DFT results

non-crystalline SiO2 with 4.1 surface OH groups per square nanometer, reaction O-H* + Ru(tmm)(CO)3 → O-Ru(CO)3(tmm·H)* (Ru(tmm)(CO)3 = tricarbonyl(trimethylenemethane)ruthenium) at a full inhibitor layer of tris(dimethylamino)(methyl)silane (bound by SiMe(NMe2)3 + H* → SiC5H15N2* + C2H7N; 1.4 per nm²), 1.45 nm² periodic slab, gas held at 10 Pa by transition-state theory on r2SCAN+rVV10 (remark: not checked against measurements; from a constrained structure, not a true saddle; one patch of a glass that a learned potential made; the product can fall back, so it assumes a further step that takes 1 s; the slab has a lower form; with estimated vibrations) → log10 of the net rate per site in s⁻¹, ignoring competing reactions (150 °C) -12.6, log10 of the net rate per site in s⁻¹, ignoring competing reactions (250 °C) -12.9, log10 of the net rate per site in s⁻¹, ignoring competing reactions (350 °C) -13.1